Simulation summary

Formula, Space group, System, Method, Average electron velocity over the first 50 nm at 100 kV/cm and 600 K [10⁷ cm/s], MC-simulated electron mobility μn along the applied field at T = 600 K [cm²/Vs]
Mg₃N₂ (trimagnesium dinitride), "R3̄c, No. 167", "bands: hse06, direction: fastest, kelvin: 600, field: 100, length: 50", ensemble Monte Carlo (on r²SCAN's valleys corrected by HSE06), 1.55, 240
B4 magnesium monosulfide, -, "bands: hse06, direction: fastest, kelvin: 600, field: 100, length: 50", ensemble Monte Carlo (on r²SCAN's valleys corrected by HSE06), 0.68, 79
CuPt-ordered InGaP₂, -, "bands: hse06, direction: fastest, kelvin: 600, field: 100, length: 50", ensemble Monte Carlo (on r²SCAN's valleys corrected by HSE06), 2.93, 1100